Computed values

hydroxylated α-cristobalite SiO₂(101) (single silanols, 4.9 OH/nm²), C atom (in a molecule with no bond to the surface; bonded to H and 2 N; C-N 1.33 Å) of intact adsorbed 1,2,4-triazole, adsorbed at an areal density of 0.61/nm² by HSE06 ΔSCF on r²SCAN+rVV10 geometries (remark: not checked against measurements) -> core-level C 1s binding-energy shift (relative to C bonded to H and 2 N in gaseous triazole, 1.32 and 1.34 Å from its heavy neighbours) 0.22 eV
O-precovered Ru(0001) (0.25 ML, hcp sites, 2×2), C atom (bonded to 2 H, and to 3 Ru of the surface) of intact adsorbed CH2, adsorbed at an areal density of 0.99/nm² by r²SCAN ΔSCF on r²SCAN+rVV10 geometries (remark: not checked against measurements) -> EB(C 1s) + Φ(adsorbate-free surface) − EB(C 1s of C bonded to 4 H in gas-phase CH₄) -2.17 eV, initial-state (IS) shift of the C 1s core-electron binding energy from that of C attached to 4 H in gaseous CH₄, corrected by adding the adsorbate-free surface's work function 2.68 eV, final-state (FS) term of the C 1s CLS (ref. C bound to 4 H in CH₄ gas, adsorbate-free surface WF added) -4.85 eV
Cl-terminated Si(100)-(2×1) (one Cl per dimer atom), C atom (in C2H6Al; bonded to 3 H and Al; one of 2 alike) of reacted AlMe3 (split into C2H6AlCl (with Cl from the slab, with no bond to the surface) and CH3 (on Si)), adsorbed at an areal density of 0.85/nm² by HSE06 ΔSCF on r²SCAN+rVV10 geometries (remark: not checked against measurements; other products may be lower) -> C 1s photoelectron binding-energy shift ΔEb, taking C bonded to 3 H and Al in gaseous (CH3)3Al as zero -0.58 eV
aminated monoclinic HfO₂(001) with 3.8 × 10¹⁴ cm⁻² bridging NH₂ and 3.8 × 10¹⁴ cm⁻² bridging OH, C atom (in C5H7O2; bonded to 3 H and C; one of 2 alike) of reacted acetylacetone (enol) (split into C5H7O2 (on Hf) and H (on N)), adsorbed at an areal density of 0.95/nm² by HSE06 ΔSCF on r²SCAN+rVV10 geometries (remark: not checked against measurements; the surface is metastable, as it has a lower form; other products may be lower) -> shift in carbon 1s binding energy from that of carbon bonded to 3 H and one C and lying 1.50 Å from its heavy neighbour in gaseous acetylacetone (Hacac) -0.84 eV
uncovered (110) face of molybdenum, C atom (in CH3; bonded to 3 H, and to 3 Mo of the surface; one of 3 alike) of the adsorbed product of the step AlMe* → Al* + Me* (earlier: AlMe3 monomer dissociates at its bond to Me, then the fragment gives Me to the face), adsorbed at an areal density of 0.89/nm² by r²SCAN ΔSCF on r²SCAN+rVV10 geometries (remark: not checked against measurements; the product may have lower forms) -> C 1s binding energy shift relative to C bonded to 3 H and Al in gas-phase trimethylaluminum, with the work function of the adsorbate-free surface added -0.57 eV, initial-state part of the C 1s shift (relative to C bonded to 3 H and Al in gaseous AlMe3, after adding the adsorbate-free surface's work function) 2.63 eV, final-state (screening) part of the C 1s shift (relative to C bonded to 3 H and Al in gaseous AlMe3, after adding the adsorbate-free surface's work function) -3.20 eV
OH-terminated amorphous Al₂O₃ (7.2 OH nm⁻²), C atom (in CHO2; bonded to H and 2 O) of reacted HCOOH (split into CHO2 (on Al) and H (on O)), adsorbed at an areal density of 0.90/nm² by HSE06 ΔSCF on r²SCAN+rVV10 geometries (remark: not checked against measurements; one small patch, and a learned potential made the glass; the surface is metastable, as it has a lower form; other products may be lower; less sure, as electrons probably drifted into a level that the hole pulls down) -> C 1s core-level shift relative to C bonded to H and 2 O in gas-phase HCOOH -1.42 eV
SiO2 on the polar faces of 4H-SiC (model 2), C atom (bonded to 1 O at 1.46 Å and 3 Si at 1.90 to 1.92 Å; 0.7 Å into the 4H-SiC from the interface at the C face (000-1) of 4H-SiC) in a stack by PBEsol ΔSCF on HSE06 geometries (remark: atoms' shifts narrowly missed their lab check; one small model of the interface) -> C 1s binding energy shift relative to the average inside the 4H-SiC 1.89 eV, initial-state C 1s CLS relative to the 4H-SiC interior mean 1.62 eV, final-state contribution to the C 1s core-level shift relative to the mean line inside the 4H-SiC 0.27 eV
hydroxylated cubic bixbyite Y₂O₃(111) (3.1 bridging OH/nm²), C atom (in C2H5S; bonded to 3 H and C) of the adsorbed product of the step OH* + EtSH → SEt* + H2O, adsorbed at an areal density of 0.52/nm² by HSE06 ΔSCF on r²SCAN+rVV10 geometries (remark: not checked against measurements; the product may have lower forms) -> ΔEB(C 1s) relative to C bonded to 3 H and C in C2H5SH(g) -1.49 eV
uncovered (111) face of iridium, C atom (in C2H5; bonded to 3 H and C; one of 2 alike) of the adsorbed product of the step ZnEt* → Zn* + Et* (earlier: ZnEt2 dissociates at its bond to Et), adsorbed at an areal density of 0.98/nm² by r²SCAN ΔSCF on r²SCAN+rVV10 geometries (remark: not checked against measurements; the product may have lower forms) -> C 1s XPS chemical shift from C bound to 3 H and one C in gas-phase Zn(C2H5)2, with the work function of the surface before adsorption added -1.16 eV, initial-state part of the C 1s shift (relative to C bonded to 3 H and C in gaseous ZnEt2, after adding the adsorbate-free surface's work function) 1.15 eV, final-state (screening) part of the C 1s shift (relative to C bonded to 3 H and C in gaseous ZnEt2, after adding the adsorbate-free surface's work function) -2.31 eV
bare RuAl(110), C atom (bonded to O and S, and to 2 Ru of the surface) of intact adsorbed COS, coverage 1.00 per nm² by r²SCAN ΔSCF on r²SCAN+rVV10 geometries (remark: not checked against measurements; at best metastable, as a reacted form is lower) -> XPS chemical shift of C 1s vs. C bonded to O and S in the free COS molecule, corrected by adding the adsorbate-free surface's work function -5.26 eV, initial-state part of the C 1s shift (relative to C bonded to O and S in gaseous COS, after adding the adsorbate-free surface's work function) -0.91 eV, final-state (screening) part of the C 1s shift (relative to C bonded to O and S in gaseous COS, after adding the adsorbate-free surface's work function) -4.35 eV